First-principles data

With optB88-vdW//rev-vdW-DF2, we obtain for Ru(dmbd)(CO)3 adsorbed on Ru(10-15) precovered with 5.9 NH per nm² (1.69 nm² cell, dmbd: 2,3-dimethylbutadiene) (remark: the same calculation in rev-vdW-DF2 missed its lab check on clean surfaces; the layer rearranges into a higher form than its reference, and a lower one may exist; an adsorbed state may be short-lived; the search may have missed a lower arrangement of the layer) an adsorbate binding energy (negative = attractive) of -3.05 eV.